DFT results

Calculations on layered hexagonal AlN alloyed with Ca and Hf (16.7% and 16.7% of the cation sublattice, respectively), flat layers imposed (ε_xx = ε_yy = 0% referred to the wurtzite phase's (0001) plane, one SQS realization, Al32Ca8Hf8N48) with r2SCAN (remark: the same calculation in HSE06 missed its lab check) yield a theoretical band gap (counting any defect levels) of 1.28 eV. Calculations on Ba-doped polar orthorhombic Hf0.5Zr0.5O2 (Pca2₁) with Ba on 3.12% of cation sites and charge-compensating vacancies on 1.56% of O sites (Zr16Hf15BaO63 SQS (one configuration), (001) film strained biaxially by +2%, collective polarization reversal, o-t-o path) with HSE06 on r2SCAN+rVV10 geometries (remark: the tetragonal structure is no minimum here, so the path may pass by others) yield a theoretical band gap (at the transition state) of 5.59 eV. With PBEsol, we obtain for the Ruddlesden–Popper (RP) compound Ba4Zr3O10 ((001) film, ε_biax = -2%, Cmce) (remark: not checked against measurements; the Ruddlesden-Popper cell can't hold tilts that may lower it) a theoretical band gap of 3.51 eV. With LDA, we obtain for tetragonal P42/nmc ZrO2 with Ho substituting 6.25% of the cation sites and charge-compensating vacancies on 1.56% of the O sites (fully relaxed Zr30Ho2O63 supercell, one special quasi-random structure) (remark: not checked against measurements; 4f levels left out) a theoretical band gap (counting any defect levels) of 3.89 eV. With r2SCAN, we obtain for polar orthorhombic (Pca21) Hf0.5Zr0.5O2 with C on 3.12% of the anion sites and compensating vacancies on 3.12% of the O sites (stress-free, one quasi-random Hf16Zr16C2O60 cell) (remark: not checked against measurements) a theoretical band gap (counting any defect levels) of 2.63 eV. Calculations on monoclinic ZrO2, space group P21/c, with Si on 6.25% and Ce on 6.25% of cation sites (fully relaxed Zr28Si2Ce2O64 supercell, one special quasi-random structure) with r2SCAN+rVV10 (remark: not checked against measurements; the monoclinic phase is strongly distorted) yield a theoretical band gap (counting any defect levels) of 2.39 eV. With HSE06, we obtain for the tetragonal polymorph of HfO2 (P42/nmc) with 6.25% of its cation sites taken by Si and 6.25% by Sn (fully relaxed Hf28Si2Sn2O64 supercell, one special quasi-random structure) (remark: not checked against measurements; the tetragonal cell is distorted, and is tetragonal only on average) a theoretical band gap (counting any defect levels) of 5.36 eV. Calculations on polar orthorhombic (Pca21) Hf0.5Zr0.5O2 with Tb on 18.8% of the cation sites and compensating vacancies on 4.69% of the O sites (stress-free, one quasi-random Hf13Zr13Tb6O61 cell) with HSE06 on r2SCAN+rVV10 geometries (remark: not checked against measurements; the polar phase is strongly distorted; a more distorted form of the stress-free polar phase is lower; 4f levels left out) yield a theoretical band gap (counting any defect levels) of 5.30 eV. With r2SCAN, we obtain for a single layer of NbOI2-type NbOI2 (uniaxially strained by -2% along the halide-bridged axis, chain direction fixed, relaxation started from a polar structure) (remark: not checked against measurements) a theoretical band gap of 1.21 eV. Calculations on wurtzite ZnO with Be on 25% of the cation sites ((0001) film at -2% biaxial strain, one quasi-random Zn36Be12O48 cell, lowest unconstrained path found for polarization reversal in 48 formula units) with HSE06 on r2SCAN+rVV10 geometries yield a theoretical band gap (at the transition state) of 3.41 eV. With HSE06 on r2SCAN+rVV10 geometries, we obtain for wurtzite GaN co-doped with Li (8.33% of cation sites) and P (8.33% of cation sites) (fully relaxed Ga40Li4P4N48 supercell, one special quasi-random structure) (remark: this method missed its lab check) a theoretical band gap (counting any defect levels) of 2.07 eV. Calculations on Ca-site-substituted CaTiO3 in the perovskite structure (6 Pb per 8 f.u.) (one quasi-random cell, stress-free, space group Pmm2) with LDA (remark: not checked against measurements; functionals give different forms of the perovskite cell; one mode may be slightly unstable) yield a theoretical band gap of 1.65 eV. With rev-vdW-DF2 with spin-orbit coupling, we obtain for the bilayer with SnSe2 below and SnSSe above, AbC BaC stacking, SnSSe layered Se-Sn-S from the bottom (bottom-up stacking notation, uppercase anions, strained into a commensurate 1×1 cell) (remark: not checked against measurements) a theoretical band gap of 0.46 eV. With HSE06 on r2SCAN+rVV10 geometries, we obtain for a bilayer of MoSiGeN4 (N-Si-N-Mo-N-Ge-N from the bottom) on WSi2N4 in AbBcBbA BaAcAaB stacking (bottom-up stacking notation, uppercase anions, strained into a commensurate 1×1 cell) (remark: not checked against measurements) a theoretical band gap of 1.82 eV. With HSE06 on r2SCAN+rVV10 geometries, we obtain for Nd-doped polar orthorhombic ZrO2 (Pca2₁) with Nd on 6.25% of cation sites and charge-compensating vacancies on 1.56% of O sites (biaxially strained (-2%) (111) film, single Zr30Nd2O63 SQS, coherent polarization reversal, O-crossing path through Pbcm (cation planes traversed)) (remark: 4f levels left out) a theoretical band gap (at the transition state) of 4.75 eV. With DD-PBE0 on r2SCAN+rVV10 geometries, we obtain for a perovskite superlattice with SrTiO3 and BaZrO3 layered parallel to the (111) plane (space group P1, fully relaxed cell, 2/2 cation-plane repeat) (remark: not checked against measurements) a theoretical band gap of 3.98 eV. Calculations on wurtzite AlN co-doped with Be (4.17% of cation sites) and Si (4.17% of cation sites) (fully relaxed Al44Be2Si2N48 supercell, one special quasi-random structure) with HSE06 on r2SCAN+rVV10 geometries (remark: this method missed its lab check) yield a theoretical band gap (counting any defect levels) of 5.53 eV. With HSE06, we obtain for polar orthorhombic (Pca21) ZrO2 with V on 6.25% of the cation sites and N on 3.12% of the anion sites (stress-free, one quasi-random Zr30V2O62N2 cell) (remark: not checked against measurements) a theoretical band gap (counting any defect levels) of 3.92 eV. Calculations on polar orthorhombic (Pca21) HfO2 with Y on 6.25% of the cation sites and P on 6.25% of the cation sites (fully relaxed, one Hf28Y2P2O64 SQS, lowest unconstrained polarization switching pathway found for 32 f.u.) with HSE06 on r2SCAN+rVV10 geometries yield a theoretical band gap (at the transition state) of 5.50 eV. With HSE06 on r2SCAN+rVV10 geometries, we obtain for zincblende ZnS with 25% Cd cation substitution (fully relaxed Zn36Cd12S48 supercell, one special quasi-random structure) (remark: this method missed its lab check) a theoretical band gap (counting any defect levels) of 2.98 eV. With rev-vdW-DF2, we obtain for a parallel bilayer of GaSe-type AlSe on ZrS2 in AbC AbbA stacking (sites lettered from the bottom, anions in capitals, strained to a common lattice) (remark: not checked against measurements) a theoretical band gap of 0.69 eV. Calculations on polar orthorhombic (Pca21) ZrO2 with Y on 12.5% of the cation sites and compensating vacancies on 3.12% of the O sites (clamped to the polar phase's (111) plane at +2% biaxial strain, in its own lowest orientation, one quasi-random Zr28Y4O62 cell) with HSE06 on r2SCAN+rVV10 geometries (remark: not checked against measurements; the best-oriented polar phase is strongly distorted) yield a theoretical band gap (counting any defect levels) of 5.02 eV. Calculations on In-doped polar orthorhombic ZrO2 (Pca2₁) with In on 6.25% of cation sites and charge-compensating vacancies on 1.56% of O sites (+2% biaxial strain relative to the polar phase's (111) plane, lowest-energy orientation for this phase, one Zr30In2O63 SQS cell) with r2SCAN (remark: not checked against measurements) yield a theoretical band gap (counting any defect levels) of 3.95 eV. With HSE06 on r2SCAN+rVV10 geometries, we obtain for layered hexagonal AlN alloyed with Zn and Zr (8.33% and 8.33% of the cation sublattice, respectively), flat layers imposed (ε_xx = ε_yy = 0% referred to the wurtzite phase's (0001) plane, one SQS realization, Al40Zn4Zr4N48) (remark: this method missed its lab check) a theoretical band gap (counting any defect levels) of 2.92 eV. Calculations on antipolar orthorhombic (Pbca) ZrO2 with Sc on 12.5% of the cation sites and W on 6.25% of the cation sites (stress-free, one quasi-random Zr26Sc4W2O64 cell) with HSE06 on r2SCAN+rVV10 geometries (remark: not checked against measurements) yield a theoretical band gap (counting any defect levels) of 3.75 eV. With HSE06 on r2SCAN+rVV10 geometries, we obtain for Y-doped polar orthorhombic HfO2 (Pca2₁) with Y on 6.25% of cation sites and charge-compensating vacancies on 1.56% of O sites (-1% biaxial strain relative to the polar phase's (111) plane, lowest-energy orientation for this phase, one Hf30Y2O63 SQS cell) (remark: not checked against measurements) a theoretical band gap (counting any defect levels) of 4.91 eV. Calculations on monoclinic HfO2, space group P21/c, with Mg on 3.12% and Mo on 3.12% of cation sites (fully relaxed Hf30MgMoO64 supercell, one special quasi-random structure) with HSE06 (remark: not checked against measurements) yield a theoretical band gap (counting any defect levels) of 3.03 eV. With HSE06 on r2SCAN+rVV10 geometries, we obtain for 1L-PbTe in the SnS-type phase (polar input structure, geometry optimized) (remark: not checked against measurements; it has no polar well) a theoretical band gap of 1.68 eV. With HSE06 on r2SCAN+rVV10 geometries, we obtain for a bilayer of BiTeI (I-Bi-Te from the bottom) on BiTeI (Te-Bi-I from the bottom) in AbC AbC stacking (sites labeled bottom to top, uppercase for anions and lowercase for cations) (remark: not checked against measurements) a theoretical band gap of 1.99 eV. With HSE06 on r2SCAN+rVV10 geometries, we obtain for Sr-doped polar orthorhombic HfO2 (Pca2₁) with Sr on 6.25% of cation sites and charge-compensating vacancies on 3.12% of O sites (biaxially strained (+2%) (001) film, single Hf30Sr2O62 SQS, coherent polarization reversal, O-crossing path through Pbcm (cation planes traversed)) a theoretical band gap (at the transition state) of 4.95 eV. With HSE06 on r2SCAN+rVV10 geometries, we obtain for Gd-doped polar orthorhombic HfO2 (Pca2₁) with Gd on 12.5% of cation sites and charge-compensating vacancies on 3.12% of O sites (0% biaxial strain relative to the polar phase's (111) plane, lowest-energy orientation for this phase, one Hf28Gd4O62 SQS cell) (remark: not checked against measurements; 4f levels left out) a theoretical band gap (counting any defect levels) of 5.38 eV. With LDA, we obtain for MoSe2, 5 layers, stacked AbA BcB CaC BcB CaC (sites labeled bottom to top, uppercase for anions and lowercase for cations) (remark: not checked against measurements) a theoretical band gap of 0.81 eV.